Simulation summary

At the DFT-r2SCAN level, FeCo3Pt2 in P4/mmm shows a density of 13.60 g/cm³, an energy above competing phases of 72 meV/atom, a cohesive energy of 5.17 eV/atom and a states at Fermi level of 0.58 per eV per atom.

At the DFT-r2SCAN level, Ge2Ru3O10 in Cmmm shows a density of 6.68 g/cm³, an energy above competing phases of 38 meV/atom, a cohesive energy of 5.08 eV/atom and a states at Fermi level of 0.25 per eV per atom.

At the r²SCAN+rVV10 level, Sn2GeS3 in Pnma shows a density of 4.80 g/cm³ and an energy above competing phases of 20 meV/atom.

According to r²SCAN+rVV10, Cs2PbSnBr2Cl4 in P21/m has a density of 4.41 g/cm³ and a cohesive energy of 3.28 eV/atom.

According to r²SCAN+rVV10, CsRbHf4Zr4N10 in Pmc2_1 has a density of 8.77 g/cm³, an energy above competing phases of 17 meV/atom, a cohesive energy of 6.77 eV/atom and a states at Fermi level of 0.04 per eV per atom.

According to DFT-r2SCAN, IrSiAs in Pmn21 has a density of 10.03 g/cm³, an energy above competing phases of 88 meV/atom, a cohesive energy of 5.40 eV/atom and a states at Fermi level of 0.02 per eV per atom.

At the DFT-r2SCAN level, Sr2MgAlB3O9 in P6_3/m shows a density of 4.08 g/cm³, an energy above competing phases of 215 meV/atom and a cohesive energy of 6.14 eV/atom.

According to DFT-r2SCAN, Rh5AsP2 in I4/mmm has a density of 8.65 g/cm³, an energy above competing phases of 53 meV/atom, a cohesive energy of 5.32 eV/atom and a states at Fermi level of 0.36 per eV per atom.

At the DFT-r2SCAN level, Ba2PdHfO6 in Fm-3m shows a density of 7.99 g/cm³, an energy above competing phases of 25 meV/atom and a cohesive energy of 5.79 eV/atom.

At the DFT-r2SCAN level, ScRu2Ga in P4/mmm shows a density of 8.92 g/cm³, an energy above competing phases of -2 meV/atom, a cohesive energy of 5.38 eV/atom and a states at Fermi level of 0.78 per eV per atom.

At the DFT-r2SCAN level, Ti33GeSi14 in F222 shows a density of 4.52 g/cm³, an energy above competing phases of 33 meV/atom, a cohesive energy of 5.30 eV/atom and a states at Fermi level of 0.55 per eV per atom.

At the DFT-PBEsol level, Cs2CuInBi2 in Ibam shows a density of 6.69 g/cm³, an energy above competing phases of 122 meV/atom and a states at Fermi level of 0.21 per eV per atom.

According to DFT-r2SCAN, Zr3Ge in P42/n has a density of 6.81 g/cm³, an energy above competing phases of 8 meV/atom, a cohesive energy of 5.83 eV/atom and a states at Fermi level of 0.99 per eV per atom.

At the r²SCAN+rVV10 level, digallium trisulfide (Ga2S3) in Cmc2_1 shows a density of 3.00 g/cm³, an energy above competing phases of 28 meV/atom and a cohesive energy of 3.85 eV/atom. In experiments on Ga2S3 (Cc), the cohesive energy is 3.92 eV per atom (heats of formation). In experiments on Ga2S3 (monoclinic, Cc), the density is 3.7 g/cm³ (298 K).

At the DFT-r2SCAN level, calcium magnesium silicide (CaMgSi) in P4/nmm shows a density of 2.20 g/cm³, an energy above competing phases of 25 meV/atom and a cohesive energy of 3.30 eV/atom.

At the DFT-r2SCAN level, Ca5Ga19Si in I4 shows a density of 5.21 g/cm³, an energy above competing phases of 17 meV/atom, a cohesive energy of 3.16 eV/atom and a states at Fermi level of 0.21 per eV per atom.

At the r²SCAN+U+rVV10 level, nickelous nitrate (Ni(NO3)2) in P-3 shows a density of 3.33 g/cm³.

At the DFT-r2SCAN level, CsSc2Hf2N5 in R-3m shows a density of 7.90 g/cm³, an energy above competing phases of 20 meV/atom and a cohesive energy of 6.29 eV/atom.

According to DFT-r2SCAN, Ni4Al3Si in P-3m1 has a density of 5.80 g/cm³, an energy above competing phases of 67 meV/atom and a states at Fermi level of 0.33 per eV per atom.

According to r²SCAN+rVV10, CsBiHf2S6 in Pnma has a density of 5.71 g/cm³, an energy above competing phases of -1 meV/atom and a cohesive energy of 4.98 eV/atom.

At the DFT-r2SCAN level, CsTh2Ni6Si6 in I4/mmm shows a density of 6.76 g/cm³, an energy above competing phases of 109 meV/atom, a cohesive energy of 5.15 eV/atom and a states at Fermi level of 0.56 per eV per atom.

At the DFT-r2SCAN level, VW8O25 in P2_1/m shows a density of 6.89 g/cm³, an energy above competing phases of 25 meV/atom, a cohesive energy of 6.42 eV/atom and a states at Fermi level of 0.11 per eV per atom.

At the DFT-PBEsol level, Nb4Ge3 in I-43d shows a density of 8.35 g/cm³, an energy above competing phases of 103 meV/atom and a states at Fermi level of 0.86 per eV per atom.

According to r²SCAN+U, Ba4Sr2Mg2MnTiMo2O18 in Immm has a density of 5.90 g/cm³ and an energy above competing phases of 34 meV/atom.